- In$_{2}$Ni$_{3}$W in P4/mmm, no. 123: LAK N(E) within ~0.2 eV of E$_{F}$ 0.677 states/eV per atom